DFT results

## KAuI4O12 in P1, Sn substituting for I (site 3 of 4), 8.33% Sn
r2SCAN meta-GGA results
avg. dopant–NN distance (3 neighbors): 2.015 Å
relative change in mean atomic volume: -4.531 %

## La3Ni4Ga2 in C2/m, #12
r²SCAN+SOC results
DOS near E_F (about ±0.4 eV): 0.752 states/eV per atom

## Y2AgSe in Cmcm, (110) surface, 11.7 Å film
r²SCAN+SOC results
remark: doubtful: it includes the strain energy of another functional's geometry
surface energy γ: 1.18 J/m²

## C40 chromium disilicide, Er at the Cr position, 1 out of 9
v2-sregTM results
maximum local spin moment: 2.945 Bohr magnetons